DFT results

## Rb<sub>3</sub>KCu<sub>2</sub>Sb<sub>2</sub> (rubidium potassium copper antimonide) [#6], -3.6% strain along the [100] axis, no transverse cell relaxation
r2SCAN meta-GGA results
computed smallest valence-to-conduction band gap at the same k-point: 1.366 eV